gaseous TiCl2I, name: dichloroiodotitanium / ωB97X-D3(BJ) / ω$_{harm}$ (mode 1 of 6, numbered by increasing wavenumber) 74 1/cm / ω$_{harm}$ (mode 2 of 6, numbered by increasing wavenumber) 78 1/cm / ω$_{harm}$ (mode 3 of 6, numbered by increasing wavenumber) 88 1/cm / ω$_{harm}$ (mode 4 of 6, numbered by increasing wavenumber) 272 1/cm / ω$_{harm}$ (mode 5 of 6, numbered by increasing wavenumber) 456 1/cm / ω$_{harm}$ (mode 6 of 6, numbered by increasing wavenumber) 512 1/cm
gaseous MoH2Cl⁻, quintet, anion of: chlorodihydridomolybdenum / ωB97X-D3(BJ) / ω$_{harm}$ (mode 1 of 6, numbered by increasing wavenumber) 184 1/cm / ω$_{harm}$ (mode 2 of 6, numbered by increasing wavenumber) 280 1/cm / ω$_{harm}$ (mode 3 of 6, numbered by increasing wavenumber) 303 1/cm / ω$_{harm}$ (mode 4 of 6, numbered by increasing wavenumber) 566 1/cm / ω$_{harm}$ (mode 5 of 6, numbered by increasing wavenumber) 1606 1/cm / ω$_{harm}$ (mode 6 of 6, numbered by increasing wavenumber) 1679 1/cm
sapphire (Al$_2$O$_3$), H at an interstitial site, charge -1, S6 symmetry, local vibrational mode: the highest of 2, an asymmetric Al-H-Al stretch / r²SCAN (remark: rough, as the stretch pulls hard on its neighbours) / harmonic wavenumber ν̃ 2198 1/cm / ω$_{harm}$ (defect H → D) 1571 1/cm
hydroxylated rutile SnO2(110), with 4.7 terminal OH and 4.7 bridging OH per nm², band of the O-H stretch of hydrogen-bonded OH bonded to two Sn (6 modes per cell), 1.3 nm² cell / PBEsol (remark: such values missed their lab check in r2SCAN+rVV10) / harmonic freq. (intensity-weighted avg.) 2478 1/cm